Calculated properties

SrHfP2 (R-3m) / r²SCAN+rVV10 / E_f: -1.41 eV atom⁻¹
copper gallium oxide (R-3m), temperature: 300, mass of: Ga, mass: 50.9 / Boltzmann equation in PET-MAD, on a structure that the potential relaxed and DFT didn't, with Ga's mass set to 50.9 / direction-averaged lattice thermal conductivity κ_lat at room temperature from the phonon BTE with a machine learning potential and one element's atomic mass altered: 29.34 W/m-K / lattice thermal conductivity along the most conductive direction at room temperature from the Boltzmann transport equation (machine-learned potential, atomic mass of one element changed): 46.39 W/m-K / lattice thermal conductivity along the least conductive direction at room temperature (BTE, machine-learned potential, atomic mass of one element changed): 20.81 W/m-K / κL,max/κL,min at room temperature with the mass of one element altered (MLIP, BTE): 2.23 / directionally averaged lattice thermal conductivity of the isotopically pure crystal at room temperature from the Boltzmann transport equation using a machine-learned interatomic potential, with a modified mass for one element: 29.98 W/m-K / mean relative phonon linewidth at room temperature (BTE, machine-learning potential, one element's mass changed): 2.42 %